Simulation summary

hydroxylated α-phase Al2O3(0001) at 15.3 bridging OH per nm², reaction O-WF5* + H2O → O-WF4(OH)* + HF (co-reactant's ligand exchange; following O-H* + WF6 → O-WF5* + HF; the grafted W is bonded to one O of the surface), in-plane supercell area of 1.37 nm²
functional: r²SCAN+rVV10
remark: other bonds change too
zero-point correction to the reaction energy (from the separated reactants to the separated products): -0.05 eV